DFT results

At the PBEsol level, Si: silicon with 1 P added and 3 Si removed, in charge state −1, structure cf1706 shows an energy from the start of -0.61 eV.